Calculated properties

[DFT (PBEsol)] CdRb2SnTe4 in I-42m: arithmetic mean of the Voigt and Reuss shear moduli = 9.69 GPa, E_VRH = 24.60 GPa, elastic stiffness constant C11 = 30.50 GPa, elastic stiffness constant C12 = 11.08 GPa, elastic stiffness constant C13 = 8.40 GPa
[PET-OMat-S (machine-learned potential)] MoSi2V5 in P-4m2: arithmetic mean of the Voigt and Reuss shear moduli = 92.28 GPa, E_VRH = 237.0 GPa, elastic stiffness constant C11 = 283.2 GPa, elastic stiffness constant C12 = 130.9 GPa, elastic stiffness constant C13 = 126.4 GPa, elastic stiffness constant C33 = 313.0 GPa
[DFT (PBEsol)] LiLuNiSi in F-43m, cell parameters taken from LiScNiSi: arithmetic mean of the Voigt and Reuss shear moduli = 86.38 GPa, E_VRH = 218.4 GPa, elastic stiffness constant C11 = 256.1 GPa, elastic stiffness constant C12 = 103.2 GPa, elastic stiffness constant C44 = 93.72 GPa
[MACE-MPA-0 (machine-learned potential)] Co3GaMn2S8 in R-3m (remark: not the ground state): arithmetic mean of the Voigt and Reuss shear moduli = 34.72 GPa, E_VRH = 88.68 GPa, elastic stiffness constant C11 = 114.7 GPa, elastic stiffness constant C12 = 40.27 GPa, elastic stiffness constant C13 = 42.35 GPa, elastic stiffness constant C33 = 117.0 GPa
[PET-OMat-S (machine-learned potential)] CuHfSn in P6_3/mmc: arithmetic mean of the Voigt and Reuss shear moduli = 52.45 GPa, E_VRH = 135.7 GPa, elastic stiffness constant C11 = 179.9 GPa, elastic stiffness constant C12 = 84.24 GPa, elastic stiffness constant C13 = 78.21 GPa, elastic stiffness constant C33 = 150.1 GPa
[PET-OMAD-S (machine-learned potential)] CdHg3STe3 in Pmm2: arithmetic mean of the Voigt and Reuss shear moduli = 11.18 GPa, E_VRH = 30.88 GPa, Poisson's ratio (Hill) = 0.381, v_L (polycrystal) = 2.816 km/s, transverse acoustic velocity v_T in polycrystalline form = 1.234 km/s, Debye temperature from elastic wave velocities = 130.8 K
[PET-OMat-S (machine-learned potential)] Mg6Mo in Fm-3m: arithmetic mean of the Voigt and Reuss shear moduli = 31.60 GPa, E_VRH = 76.96 GPa, elastic stiffness constant C11 = 71.29 GPa, elastic stiffness constant C12 = 32.51 GPa, elastic stiffness constant C44 = 43.84 GPa, Poisson's ratio (Hill) = 0.218
[MACE-MPA-0 (machine-learned potential)] BaZn7O8 in P3m1: arithmetic mean of the Voigt and Reuss shear moduli = 28.65 GPa, E_VRH = 78.79 GPa, elastic stiffness constant C11 = 141.9 GPa, elastic stiffness constant C12 = 91.55 GPa, elastic stiffness constant C13 = 75.66 GPa, elastic stiffness constant C33 = 176.4 GPa
[SevenNet-l3i5 (machine-learned potential)] C5Si3TaV in Cm: arithmetic mean of the Voigt and Reuss shear moduli = 60.29 GPa, E_VRH = 163.4 GPa, Poisson's ratio (Hill) = 0.355, v_L (polycrystal) = 6.994 km/s, transverse acoustic velocity v_T in polycrystalline form = 3.313 km/s, Debye temperature from elastic wave velocities = 493.5 K
[SevenNet-0 (machine-learned potential)] AgHfIr in Cmcm, cell parameters taken from HfIrCu: arithmetic mean of the Voigt and Reuss shear moduli = 28.99 GPa, E_VRH = 83.09 GPa, Poisson's ratio (Hill) = 0.433, v_L (polycrystal) = 3.874 km/s, transverse acoustic velocity v_T in polycrystalline form = 1.331 km/s, Debye temperature from elastic wave velocities = 178.1 K
[DFT (PBEsol)] InKSe in Cmcm: arithmetic mean of the Voigt and Reuss shear moduli = 13.46 GPa, E_VRH = 34.38 GPa, Poisson's ratio (Hill) = 0.277, v_L (polycrystal) = 3.230 km/s, transverse acoustic velocity v_T in polycrystalline form = 1.794 km/s, Debye temperature from elastic wave velocities = 189.7 K
[r2SCAN meta-GGA] Ga7As4Sb3 in R3, on the lattice of In7As4Sb3: arithmetic mean of the Voigt and Reuss shear moduli = 27.31 GPa, E_VRH = 54.86 GPa, elastic stiffness constant C11 = 56.09 GPa, elastic stiffness constant C12 = 0.65 GPa, elastic stiffness constant C13 = -1.69 GPa, elastic stiffness constant C33 = 59.27 GPa